compound, system, functional, remark, result
gaseous TiI⁻, "triplet, anion of: titanium monoiodide", PBE0-D3(BJ)//ωB97X-D3(BJ), "the singlet is spin-contaminated, so the true gap is probably about twice this", ΔE_elec(singlet − triplet) 0.50 eV
gaseous Mn(MeCp)(CO)2, name: dicarbonyl(methylcyclopentadienyl)manganese, r2SCAN-D4//ωB97X-D3(BJ), a ground state's spin is unsure, ΔE_elec(singlet − triplet) 0.14 eV
gaseous WOI⁺, "triplet, cation of: iodooxotungsten", r2SCAN-D4//ωB97X-D3(BJ), "the singlet is spin-contaminated, so the true gap is probably about twice this", ΔE_elec(singlet − triplet) 0.22 eV
gaseous MoCl3(PMe3)2⁻, "triplet, anion of: trichlorobis(trimethylphosphine)molybdenum", B2GP-PLYP-D3(BJ)//ωB97X-D3(BJ), "the singlet is spin-contaminated, so the true gap is probably about twice this", ΔE_elec(singlet − triplet) 0.32 eV
gaseous Ti(OiPr)2, name: diisopropoxotitanium, r2SCAN-D4//ωB97X-D3(BJ), "the singlet is spin-contaminated, so the true gap is probably about twice this", ΔE_elec(singlet − triplet) 0.41 eV
gaseous IrCp(NCMe), name: (acetonitrile)(cyclopentadienyl)iridium, ωB97M-V//ωB97X-D3(BJ), "the singlet is spin-contaminated, so the true gap is probably about twice this", ΔE_elec(singlet − triplet) 0.23 eV
gaseous TiCp(NH2), name: amido(cyclopentadienyl)titanium, B2GP-PLYP-D3(BJ)//ωB97X-D3(BJ), "the singlet is spin-contaminated, so the true gap is probably about twice this", ΔE_elec(singlet − triplet) 0.35 eV
gaseous WSF⁻, "triplet, anion of: fluorosulfidotungsten", ωB97M-V//ωB97X-D3(BJ), "the singlet is spin-contaminated, so the true gap is probably about twice this; a ground state's spin is unsure", ΔE_elec(singlet − triplet) 0.37 eV
gaseous Rh(NH3)⁺, "triplet, cation of: amminerhodium", ωB97M-V//ωB97X-D3(BJ), "the singlet is spin-contaminated, so the true gap is probably about twice this", ΔE_elec(singlet − triplet) 0.27 eV
gaseous Bi(OH), name: hydroxobismuth, B2GP-PLYP-D3(BJ)//ωB97X-D3(BJ), "the singlet is spin-contaminated, so the true gap is probably about twice this", ΔE_elec(singlet − triplet) 0.29 eV
gaseous Zr(MeCp)⁺, "triplet, cation of: (methylcyclopentadienyl)zirconium", r2SCAN-D4//ωB97X-D3(BJ), "the singlet is spin-contaminated, so the true gap is probably about twice this", ΔE_elec(singlet − triplet) 0.16 eV
gaseous VOCl, name: chlorooxovanadium, ωB97M-V//ωB97X-D3(BJ), "the singlet is spin-contaminated, so the true gap is probably about twice this", ΔE_elec(singlet − triplet) 0.42 eV
gaseous WSCl⁺, "triplet, cation of: chlorosulfidotungsten", B2GP-PLYP-D3(BJ)//ωB97X-D3(BJ), "the singlet is spin-contaminated, so the true gap is probably about twice this; spin-contaminated", ΔE_elec(singlet − triplet) 0.18 eV
gaseous As(NH2), name: amidoarsenic, ωB97M-V//ωB97X-D3(BJ), "the singlet is spin-contaminated, so the true gap may differ much; a ground state's spin is unsure", ΔE_elec(singlet − triplet) 0.07 eV
gaseous RhCp(PH3), name: (cyclopentadienyl)(phosphine)rhodium, r2SCAN-D4//ωB97X-D3(BJ), "the singlet is spin-contaminated, so the true gap may differ much; a ground state's spin is unsure", ΔE_elec(singlet − triplet) 0.14 eV
gaseous TiEtCl2⁻, "triplet, rearranged, anion of: dichloro(ethyl)titanium", r2SCAN-D4//ωB97X-D3(BJ), "the singlet is spin-contaminated, so the true gap is probably about twice this", ΔE_elec(singlet − triplet) 0.21 eV
gaseous MoF4(NH2)⁻, "triplet, anion of: amidotetrafluoromolybdenum", r2SCAN-D4//ωB97X-D3(BJ), "the singlet is spin-contaminated, so the true gap is probably about twice this", ΔE_elec(singlet − triplet) 0.37 eV
gaseous Ir(CO)(N2)⁺, "triplet, cation of: carbonyl(dinitrogen)iridium", ωB97M-V//ωB97X-D3(BJ), "the singlet is spin-contaminated, so the true gap is probably about twice this", ΔE_elec(singlet − triplet) 0.22 eV
gaseous WF2(OH)⁻, "triplet, anion of: difluoro(hydroxo)tungsten", ωB97M-V//ωB97X-D3(BJ), "the singlet is spin-contaminated, so the true gap is probably about twice this", ΔE_elec(singlet − triplet) 0.36 eV
gaseous SeBr⁺, "triplet, cation of: selenium monobromide", PBE0-D3(BJ)//ωB97X-D3(BJ), "the singlet is spin-contaminated, so the true gap is probably about twice this", ΔE_elec(singlet − triplet) 0.30 eV
gaseous Mo(EtCp)(NO), name: (ethylcyclopentadienyl)(nitrosyl)molybdenum, ωB97M-V//ωB97X-D3(BJ), a ground state's spin is unsure, ΔE_elec(singlet − triplet) 0.12 eV; electronic energy of the S = 2 state relative to the S = 1 state 0.37 eV
gaseous Ta(NtBu)H2⁻, "triplet, anion of: (tert-butylimido)dihydridotantalum", B2GP-PLYP-D3(BJ)//ωB97X-D3(BJ), "the singlet is spin-contaminated, so the true gap may differ much; a ground state's spin is unsure", ΔE_elec(singlet − triplet) -0.03 eV
gaseous Ge(hmds)⁻, "triplet, anion of: (bis(trimethylsilyl)amido)germanium", B2GP-PLYP-D3(BJ)//ωB97X-D3(BJ), "the singlet is spin-contaminated, so the true gap is probably about twice this", ΔE_elec(singlet − triplet) 0.22 eV
gaseous RhOI2⁻, "triplet, anion of: diiodooxorhodium", PBE0-D3(BJ)//ωB97X-D3(BJ), "the singlet is spin-contaminated, so the true gap is probably about twice this", ΔE_elec(singlet − triplet) 0.24 eV